Simulation summary

Nb2V3Ge(01-15) [R-3m, No. 166] was studied in DFT (PBEsol), where its E_vac − EF equals 4.2 eV.